Simulation summary

* Ac2PuN4 [I4/mmm, No. 139]: r²SCAN mean Bader basin volume (Ac) 23.0 Å³, mean Bader basin volume (Pu) 13.8 Å³, mean Bader basin volume (N) 15.1 Å³
* TiRhP [Pnma, No. 62]: r²SCAN mean Bader basin volume (Ti) 9.7 Å³, mean Bader basin volume (Rh) 15.8 Å³, mean Bader basin volume (P) 15.5 Å³
* PdAu2Bi4 [C2/m, No. 12]: r2SCAN+rVV10 mean Bader basin volume (Pd) 19.3 Å³, mean Bader basin volume (Au) 24.6 Å³, mean Bader basin volume (Bi) 27.8 Å³
* Y2Rh5AgGe2 [P4/mbm, No. 127]: r²SCAN mean Bader basin volume (Y) 14.2 Å³, mean Bader basin volume (Rh) 19.2 Å³, mean Bader basin volume (Ag) 17.8 Å³, mean Bader basin volume (Ge) 13.4 Å³
* ZrCu6Al6 [Immm]: r²SCAN mean Bader basin volume (Zr) 15.7 Å³, mean Bader basin volume (Cu) 16.4 Å³, mean Bader basin volume (Al) 10.9 Å³
* Ba2TiOF6 [Cc, No. 9]: r²SCAN mean Bader basin volume (Ba) 23.1 Å³, mean Bader basin volume (Ti) 6.7 Å³, mean Bader basin volume (O) 13.7 Å³, mean Bader basin volume (F) 14.5 Å³
* LiSrRu2O8 [C2/m, No. 12]: r²SCAN mean Bader basin volume (Li) 3.1 Å³, mean Bader basin volume (Sr) 17.7 Å³, mean Bader basin volume (Ru) 12.2 Å³, mean Bader basin volume (O) 16.5 Å³
* Sc5TiIr6 [Immm, No. 71]: r²SCAN mean Bader basin volume (Sc) 9.4 Å³, mean Bader basin volume (Ti) 9.1 Å³, mean Bader basin volume (Ir) 23.3 Å³
* SrCu2Se2 [I4/mmm, No. 139]: r²SCAN mean Bader basin volume (Sr) 19.2 Å³, mean Bader basin volume (Cu) 13.4 Å³, mean Bader basin volume (Se) 27.2 Å³
* LaHgGe [C2/m, No. 12]: r²SCAN mean Bader basin volume (La) 23.8 Å³, mean Bader basin volume (Hg) 28.9 Å³, mean Bader basin volume (Ge) 25.2 Å³
* MnVBr4 [P2/m, No. 10]: r2SCAN+U+rVV10 mean Bader basin volume (Mn) 12.0 Å³, mean Bader basin volume (V) 12.2 Å³, mean Bader basin volume (Br) 33.2 Å³
* Rb2NaAgF6 [Fm-3m, No. 225]: r²SCAN mean Bader basin volume (Rb) 24.5 Å³, mean Bader basin volume (Na) 7.6 Å³, mean Bader basin volume (Ag) 12.1 Å³, mean Bader basin volume (F) 15.2 Å³
* TiTa2Ru5B2 [P4/mbm, No. 127]: r²SCAN mean Bader basin volume (Ti) 8.7 Å³, mean Bader basin volume (Ta) 13.0 Å³, mean Bader basin volume (Ru) 16.0 Å³, mean Bader basin volume (B) 7.2 Å³
* Ni2PtSb [P4/mmm, No. 123]: r²SCAN mean Bader basin volume (Ni) 11.0 Å³, mean Bader basin volume (Pt) 17.9 Å³, mean Bader basin volume (Sb) 16.1 Å³
* Rb2NbNiS4 [Fddd]: r2SCAN+rVV10 mean Bader basin volume (Rb) 28.4 Å³, mean Bader basin volume (Ni) 13.3 Å³, mean Bader basin volume (Nb) 14.2 Å³, mean Bader basin volume (S) 33.3 Å³
* Au2F [C2]: r²SCAN mean Bader basin volume (Au) 17.7 Å³, mean Bader basin volume (F) 11.6 Å³
* Ti5IrZn4 [P4/mmm, No. 123]: r²SCAN mean Bader basin volume (Ti) 11.3 Å³, mean Bader basin volume (Ir) 22.5 Å³, mean Bader basin volume (Zn) 18.1 Å³
* Ba2IrAuC [P4/mmm, No. 123]: r²SCAN mean Bader basin volume (Ba) 26.2 Å³, mean Bader basin volume (Ir) 29.3 Å³, mean Bader basin volume (Au) 35.9 Å³, mean Bader basin volume (C) 13.7 Å³
* PdPt2Zn [P4/mmm]: r²SCAN mean Bader basin volume (Pd) 14.4 Å³, mean Bader basin volume (Pt) 17.2 Å³, mean Bader basin volume (Zn) 9.8 Å³
* Li4AgCl6 [Cc, No. 9]: r²SCAN mean Bader basin volume (Li) 3.7 Å³, mean Bader basin volume (Ag) 17.0 Å³, mean Bader basin volume (Cl) 33.5 Å³
* Tl3U2NpSe6 [C2/m, No. 12]: r2SCAN+rVV10 mean Bader basin volume (Tl) 31.2 Å³, mean Bader basin volume (U) 22.6 Å³, mean Bader basin volume (Np) 22.4 Å³, mean Bader basin volume (Se) 33.2 Å³
* BaNi6P2 [P4/mmm, No. 123]: r²SCAN mean Bader basin volume (Ba) 25.1 Å³, mean Bader basin volume (Ni) 11.5 Å³, mean Bader basin volume (P) 19.6 Å³
* Ru2VGa [P4/mmm, No. 123]: r²SCAN mean Bader basin volume (Ru) 16.7 Å³, mean Bader basin volume (V) 8.9 Å³, mean Bader basin volume (Ga) 11.2 Å³
* BaAgInF6 [P312]: r²SCAN mean Bader basin volume (Ag) 20.7 Å³, mean Bader basin volume (Ba) 27.0 Å³, mean Bader basin volume (In) 11.1 Å³, mean Bader basin volume (F) 17.2 Å³